Computed values

Formula; Symmetry; Method; Result
Mg3Pd12Zn; P4/mmm; DFT-r2SCAN; "Pd 4d PDOS at EF (states/eV/Pd atom) 1.05; Zn 3d PDOS at EF (states/eV/Zn atom) 0.012"
rhombohedral YPdAuZn; R3m; DFT-r2SCAN; "Y 4d PDOS at EF (states/eV/Y atom) 0.85; Pd 4d PDOS at EF (states/eV/Pd atom) 0.14; Au 5d PDOS at EF (states/eV/Au atom) 0.059; Zn 3d PDOS at EF (states/eV/Zn atom) 0.008"
tetragonal Ti2WPd; P4/mmm; DFT-r2SCAN; "Ti 3d PDOS at EF (states/eV/Ti atom) 0.62; W 5d PDOS at EF (states/eV/W atom) 0.55; Pd 4d PDOS at EF (states/eV/Pd atom) 0.23"
tetragonal Ag2BiSbTe4; I-4m2; r2SCAN+rVV10; "Ag 4d PDOS at EF (states/eV/Ag atom) 0.054; Bi 6s PDOS at EF (states/eV/Bi atom) 0.025; Bi 6p PDOS at EF (states/eV/Bi atom) 0.26; Sb 5s PDOS at EF (states/eV/Sb atom) 0.030; Sb 5p PDOS at EF (states/eV/Sb atom) 0.45; Te 5s PDOS at EF (states/eV/Te atom) 0.017"
orthorhombic RuI2Br; Amm2; r2SCAN+rVV10; "Ru 4d PDOS at EF (states/eV/Ru atom) 0.29; I 5p PDOS at EF (states/eV/I atom) 0.090; Br 4p PDOS at EF (states/eV/Br atom) 0.066"
La3MgIn2; P-3m1; DFT-r2SCAN; "La 5d PDOS at EF (states/eV/La atom) 1.02; La 4f PDOS at EF (states/eV/La atom) 0.082; In 5s PDOS at EF (states/eV/In atom) 0.033; In 5p PDOS at EF (states/eV/In atom) 0.29"
SbSe; P-3m1; r2SCAN+rVV10; "Sb 5s PDOS at EF (states/eV/Sb atom) 0.004; Sb 5p PDOS at EF (states/eV/Sb atom) 0.040; Se 4p PDOS at EF (states/eV/Se atom) 0.012"
Mg3Rh; Pmmn; DFT-r2SCAN; Rh 4d PDOS at EF (states/eV/Rh atom) 0.49
monoclinic EuAmZrVO6; Cm; r2SCAN+U; O 2p PDOS at EF (states/eV/O atom) 0.064
rhombohedral Mg3CuZn8; R3m; DFT-r2SCAN; "Cu 3d PDOS at EF (states/eV/Cu atom) 0.073; Zn 3d PDOS at EF (states/eV/Zn atom) 0.006"
tetragonal RhAg8; I4/mmm; DFT-r2SCAN; "Rh 4d PDOS at EF (states/eV/Rh atom) 1.02; Ag 4d PDOS at EF (states/eV/Ag atom) 0.052"
rhombohedral MgPd4Ga3; R-3m; DFT-r2SCAN; "Pd 4d PDOS at EF (states/eV/Pd atom) 0.21; Ga 4s PDOS at EF (states/eV/Ga atom) 0.089; Ga 4p PDOS at EF (states/eV/Ga atom) 0.31"
orthorhombic WMnB; Pmma; DFT-r2SCAN; "W 5d PDOS at EF (states/eV/W atom) 0.46; Mn 3d PDOS at EF (states/eV/Mn atom) 0.75; B 2p PDOS at EF (states/eV/B atom) 0.078"
orthorhombic Y6Al2Sb; Immm; DFT-r2SCAN; "Y 4d PDOS at EF (states/eV/Y atom) 0.80; Al 3p PDOS at EF (states/eV/Al atom) 0.27; Sb 5s PDOS at EF (states/eV/Sb atom) 0.012; Sb 5p PDOS at EF (states/eV/Sb atom) 0.13"
tetragonal Hf4AlSn; I422; DFT-r2SCAN; "Hf 5d PDOS at EF (states/eV/Hf atom) 0.67; Al 3p PDOS at EF (states/eV/Al atom) 0.24; Sn 5s PDOS at EF (states/eV/Sn atom) 0.007; Sn 5p PDOS at EF (states/eV/Sn atom) 0.12"
monoclinic Sc3Ni4As4; Pm; DFT-r2SCAN; "Sc 3d PDOS at EF (states/eV/Sc atom) 0.58; Ni 3d PDOS at EF (states/eV/Ni atom) 0.79; As 4s PDOS at EF (states/eV/As atom) 0.022; As 4p PDOS at EF (states/eV/As atom) 0.40"
tetragonal Hf5MnZn4; P4/mmm; DFT-r2SCAN; "Hf 5d PDOS at EF (states/eV/Hf atom) 0.46; Mn 3d PDOS at EF (states/eV/Mn atom) 0.28; Zn 3d PDOS at EF (states/eV/Zn atom) 0.009"
tetragonal Hf2N (dihafnium nitride); I41/amd; DFT-r2SCAN; "Hf 5d PDOS at EF (states/eV/Hf atom) 0.57; N 2p PDOS at EF (states/eV/N atom) 0.084"
orthorhombic ZnGa2Sn; Cmcm; DFT-r2SCAN; "Zn 3d PDOS at EF (states/eV/Zn atom) 0.010; Ga 4s PDOS at EF (states/eV/Ga atom) 0.082; Ga 4p PDOS at EF (states/eV/Ga atom) 0.27; Sn 5s PDOS at EF (states/eV/Sn atom) 0.079; Sn 5p PDOS at EF (states/eV/Sn atom) 0.31"
orthorhombic Zr4Cu3Ga; Pmm2; DFT-r2SCAN; "Zr 4d PDOS at EF (states/eV/Zr atom) 1.29; Cu 3d PDOS at EF (states/eV/Cu atom) 0.16; Ga 4s PDOS at EF (states/eV/Ga atom) 0.019; Ga 4p PDOS at EF (states/eV/Ga atom) 0.36"
rhombohedral Sc2HfN2; R-3m; DFT-r2SCAN; "Sc 3d PDOS at EF (states/eV/Sc atom) 0.63; Hf 5d PDOS at EF (states/eV/Hf atom) 0.28; N 2p PDOS at EF (states/eV/N atom) 0.077"
cubic Co21Ga2B6; Fm-3m; DFT-r2SCAN; "Co 3d PDOS at EF (states/eV/Co atom) 1.08; Ga 4s PDOS at EF (states/eV/Ga atom) 0.054; Ga 4p PDOS at EF (states/eV/Ga atom) 0.21; B 2p PDOS at EF (states/eV/B atom) 0.20"
cubic Ba2Sr6Pd; Fm-3m; DFT-r2SCAN; "Ba 5d PDOS at EF (states/eV/Ba atom) 0.92; Sr 4d PDOS at EF (states/eV/Sr atom) 0.53; Pd 4d PDOS at EF (states/eV/Pd atom) 0.019"
rhombohedral Na2Pt3Ga; R-3m; DFT-r2SCAN; "Pt 5d PDOS at EF (states/eV/Pt atom) 0.32; Ga 4s PDOS at EF (states/eV/Ga atom) 0.13; Ga 4p PDOS at EF (states/eV/Ga atom) 0.45"